First-principles data

According to PBE, magnesite (magnesium carbonate) ((0001) biaxial strain, ε = +3%) has an ε$_⊥$ (normal to the (0001) plane) of -2.069 %.